According to linear response in r2SCAN, TiReTc2 in Fm-3m has a dimensionless e-ph coupling constant of 0.80.
According to HSE06, ordered CsK0.5Na0.5Te in Cmcm has a calculated band gap of 2.48 eV.
According to r2SCAN+rVV10, for the best-conducting or the mean polarisation, Sn5Sb4Te3 in P3m1 (remark: above a zero of ε1 at 0.74 eV that is too damped to count) has a lowest plasmon energy for the electric field along the most conductive direction or averaged over directions of 15.87 eV.
According to r2SCAN, Ca2HfN2H in P-3m1 (wavelength: 1550, thickness: 10) has an a* of -4, a b* color value (+ yellow, − blue) of 9, a metric chroma (C*) of 10, a total solar absorptance of a smooth, flat surface of 57 %, a visible light transmittance of a film 10 nm thick of 62 % and a width of the spectral range with hyperbolic behavior of 0.14 eV.
According to phonons alone in PBEsol, at 300 K, LiRe2Rh3 in P-6m2 has an electron mean free path at 300 K of 4.9 nm.
At the r2SCAN level, Y2Be3Si6O18 in P6/mcc shows a mass density of 2.89 g/cm³, a ΔE vs. competing phases of 26 meV/atom and a cohesive energy per atom of 6.58 eV per atom.
According to HSE06+D3, C4H8O2N4 in P-1 has a calculated Eg (direct) of 3.02 eV, a mass density of 1.58 g/cm³ and a ΔE vs. competing phases of 117 meV/atom.
According to r2SCAN+rVV10 with independent particles and HSE06's gap, GaBr2 in Pnna has an ion-clamped dielectric constant within the independent-particle approximation (IPA) of 4.12, an Abbe value of 19.0, a polarization anisotropy of the absorption onset of 0.26 eV and an optical absorption coefficient α at 589 nm of 0.00 per μm.
At the HSE06 level, RbYCdSe3 in Cmcm shows a calculated Eg (direct) of 3.00 eV.
At the HSE06 level, Ba2LaBiO6 in C2/m shows a total magnetic moment per atom of 0.00 μB/atom.
According to r2SCAN+rVV10, KAu(IO3)4 in P1 has a total magnetic moment per atom of 0.00 μB/atom.
According to r2SCAN, SrHf3P4 in R-3m has a formation energy from the elements of -1.39 eV per atom.